First-principles data

| formula | case | theory | remark | ¹¹⁵In NQCC (C_Q) [MHz] |
|---|---|---|---|---|
| low-density amorphous InGaZnO4 (4.75 g/cm³) | In atom (bonded to 5 O; 2.95 Å from the defect) at interstitial H (charge +1; as a hydroxyl; nearest metals Ga at 2.5 Å, Ga at 2.5 Å, Zn at 2.6 Å, In at 2.9 Å and In at 3.2 Å) | HSE06 on r2SCAN geometries | such values missed their lab check, which had only other elements; a learned potential made the glass; the structure isn't a minimum in HSE06 | -236 |